Relaxed structures from a DFT study of one O2 molecule on free-standing monolayer h-BN with a triangular nine-atom hole (six B and three N) whose 9 rim atoms each carry one H

They can include metastable forms, forms that only their symmetry keeps from distorting, and reference structures, such as a clean host or a free molecule. Many lattices were held, and may come from another functional. Learned potentials proposed many of the starting structures, and made any amorphous part.

A sheet (42 B, 9 H, 45 N and 2 O atoms, net moment 2 μB), relaxed in r2SCAN+rVV10:
98
Lattice="14.9898 8.6544 0 -14.9898 8.6544 0 0 0 14" pbc="T T F"
O 13.521 8.78 5.473
O -0.774 16.429 5.543
H -11.875 9.815 5.778
H -13.198 7.632 5.879
N -12.346 7.144 6.116
N -11.069 9.321 6.129
B -11.133 7.896 6.266
H 0.479 14.14 6.272
B 2.573 14.399 6.426
N 1.342 13.668 6.499
N -9.923 7.192 6.623
B -9.932 10.093 6.555
N 3.803 13.695 6.714
B -9.938 5.759 6.777
B -8.692 7.925 6.789
N -8.698 9.371 6.773
N -9.979 11.531 6.776
B -7.466 10.098 6.949
B -8.732 12.257 6.923
B 1.274 12.282 6.871
B 3.783 12.266 6.9
H -2.485 1.957 6.982
B 3.772 3.611 6.96
N -8.704 5.045 7.005
N 6.256 5.046 7.025
N 3.765 5.06 6.965
B 2.517 5.789 7.036
B 5.011 5.778 7.002
N -7.457 7.209 6.996
N 2.514 7.233 7.047
B 2.52 10.119 7.04
N -7.478 11.542 6.981
N 5.026 11.546 7.045
N 2.525 11.557 6.951
N -2.478 2.951 7.146
B 1.269 3.635 7.148
N 1.265 5.078 7.087
B -7.458 5.766 7.08
B 0.02 5.8 7.143
N 0.02 7.242 7.138
N 5.011 7.221 7.055
B -6.217 7.937 7.094
B 3.765 7.948 7.052
B 1.267 7.962 7.086
N -6.221 9.38 7.07
N 1.265 9.408 7.074
N 3.766 9.391 7.063
B 0.019 10.14 7.135
B 5.018 10.106 7.099
N 0.019 11.594 7.138
B 6.277 12.262 7.111
H 0.019 1.932 7.167
N 0.02 2.941 7.161
N 2.52 2.952 7.17
B -1.228 3.635 7.162
N -6.217 5.046 7.242
N -1.226 5.078 7.204
B -2.477 5.788 7.246
B 7.497 5.767 7.183
N -4.972 7.221 7.208
N -2.475 7.233 7.224
B -3.725 7.948 7.212
B 6.257 7.938 7.167
B -1.228 7.962 7.185
N -3.727 9.391 7.197
N -1.226 9.408 7.194
N 6.261 9.38 7.188
B -4.978 10.106 7.16
B -2.481 10.119 7.226
N -4.987 11.546 7.215
B -6.238 12.262 7.151
H 2.53 1.959 7.341
B -6.218 3.602 7.349
B -3.732 3.611 7.335
N -3.726 5.06 7.318
B -4.972 5.778 7.269
N 7.496 7.209 7.267
B 7.506 10.098 7.315
N 7.517 11.541 7.284
N -2.486 11.557 7.318
N -6.246 13.7 7.259
B -3.744 12.266 7.367
B -1.235 12.281 7.406
N -4.972 2.876 7.509
B 9.975 5.758 7.494
B 8.73 7.925 7.481
N 8.737 9.371 7.498
N -3.766 13.694 7.561
N 9.96 7.191 7.653
B 9.969 10.092 7.728
N -1.306 13.666 7.787
B -2.538 14.395 7.865
B 11.166 7.892 8.028
H -0.443 14.136 8.021
N 11.103 9.318 8.163
N -2.615 15.79 8.194
H -1.766 16.278 8.441
H 11.903 9.811 8.527

A sheet (42 B, 9 H, 45 N and 2 O atoms, net moment 2 μB), relaxed in r2SCAN+rVV10:
98
Lattice="14.9898 8.6544 0 -14.9898 8.6544 0 0 0 14" pbc="T T F"
H -11.917 9.82 5.237
H 1.758 16.287 5.306
N 2.609 15.797 5.539
N -11.112 9.325 5.59
B -11.171 7.897 5.708
H 0.439 14.142 5.709
N 1.302 13.671 5.939
B 2.535 14.399 5.858
B -9.975 10.096 6.02
N -9.962 7.194 6.068
N 3.764 13.696 6.15
N 4.968 2.878 6.246
B -9.977 5.76 6.217
B -8.733 7.928 6.241
N -8.74 9.374 6.234
B 1.233 12.285 6.316
B 3.742 12.268 6.341
H -2.527 1.962 6.408
B 3.729 3.614 6.428
B 6.215 3.605 6.395
N -8.744 5.047 6.446
N 3.722 5.062 6.434
N -7.498 7.211 6.447
B -7.509 10.101 6.415
N 2.484 11.56 6.396
N 6.213 5.048 6.498
B -7.499 5.769 6.526
B 2.474 5.792 6.502
B 4.969 5.78 6.47
N 2.473 7.236 6.511
N 4.969 7.223 6.518
B 1.225 7.966 6.547
B 3.723 7.951 6.512
N -6.263 9.383 6.534
N 1.224 9.411 6.53
N 3.725 9.393 6.517
B 2.479 10.122 6.491
B 4.977 10.108 6.548
N -7.521 11.544 6.452
N 4.985 11.548 6.488
H -0.022 1.936 6.611
N -0.022 2.944 6.609
N -2.52 2.956 6.578
N 2.476 2.955 6.635
B -1.27 3.639 6.607
B 1.226 3.638 6.607
N 1.223 5.081 6.552
B -0.022 5.804 6.604
N -0.022 7.246 6.6
B -6.258 7.94 6.552
B 6.215 7.94 6.628
B -1.269 7.966 6.646
N 6.22 9.383 6.641
B -5.02 10.109 6.628
B -0.022 10.144 6.591
N -0.021 11.599 6.589
B -6.28 12.265 6.624
B 6.237 12.264 6.553
N -6.258 5.049 6.688
N 8.701 5.048 6.732
N -1.268 5.082 6.66
B -5.014 5.781 6.72
B -2.519 5.793 6.701
B 7.455 5.769 6.655
N -5.013 7.224 6.666
N -2.517 7.237 6.684
N 7.454 7.211 6.733
B -3.767 7.952 6.674
N -3.768 9.394 6.663
N -1.268 9.412 6.655
B -2.522 10.123 6.689
N -5.029 11.549 6.686
N 7.477 11.544 6.727
H 2.483 1.96 6.797
B -3.774 3.615 6.775
N -3.767 5.063 6.767
B 7.465 10.1 6.764
N -2.527 11.561 6.78
B -3.785 12.27 6.833
B 8.731 12.259 6.792
B 8.689 7.928 6.941
N 8.695 9.374 6.95
N 9.976 11.533 6.949
B -1.275 12.286 6.859
B 9.934 5.761 6.961
N -3.807 13.698 7.024
N 9.918 7.195 7.114
B 9.928 10.096 7.173
N -1.344 13.673 7.231
B -2.577 14.402 7.309
B 11.128 7.899 7.471
H -0.482 14.146 7.457
N 12.342 7.147 7.621
N 11.063 9.325 7.607
H 13.195 7.638 7.849
O -14.213 8.457 7.794
H 11.867 9.819 7.961
O -13.463 8.489 8.763
